Calculated properties

At the r2SCAN+rVV10 level, a Pca2_1 Hf$_{0.5}$Zr$_{0.5}$O$_{2}$ (101) slab in vacuum (8 cation layers) (polar axis c, Hf and Zr in alternate planes, at -3% biaxial strain, with 1 × (OH⁻ added on the positive face and H⁺ added on the negative face) per 35 Å² cell) (remark: not checked against measurements) shows an average cation Bader charge in cation layer 7 (counted from the positive polar surface) of 2.65 e and an average cation Bader charge in cation layer 8 (counted from the positive polar surface) of 2.60 e.